[PBEsol at r2SCAN's lattice] monoclinic ZrO2 [No. 14], point defect C_O, charge +3, at a 3-fold site of O, C1 symmetry: average distance between the defect C atom and 2 neighboring O atoms = 1.385 Å
[HSE06 at r2SCAN's lattice] monoclinic HfO2 [No. 14], nearest-neighbor C_O–Lu_Hf pair, charge +3, at a 3-fold site of O, C1 symmetry (remark: the structure may be metastable in r2SCAN): average distance between the defect C atom and 2 neighboring O atoms = 1.308 Å